CdGeN2 (space group I-42d, tetragonal) / HSE06 hybrid DFT / computed band gap Eg: 2.03 eV
BeMgNaScSe5Zn (space group P1, triclinic) / HSE06 hybrid DFT / computed band gap Eg: 2.36 eV
Pb12Ti11TcO35F (space group Fmm2) / HSE06 hybrid DFT / computed band gap Eg: 2.73 eV
Cs2Ag3Cu3Ge8Si6S24 (space group P2) / r2SCAN+rVV10 / computed band gap Eg: 2.41 eV